CrPS4 in C2/m, sheet, 2 layers
functional: LDA
ionization energy: 5.62 eV

rhombohedral ordered ZnSe0.4Te0.6 in No. 160
functional: PBE
remark: doubtful: it includes the strain energy of another functional's geometry
enthalpy of formation: -0.52 eV atom⁻¹

WTiO4 in Cmmm, (010) surface, 6.9 Å film
functional: optB88-vdW
N(E) within ~0.2 eV of EF: 0.840 states/eV per atom

monoclinic ZrMo2S6 in No. 8
functional: PBE+D3(BJ)
N(E) within ~0.4 eV of EF: 0.502 states/eV per atom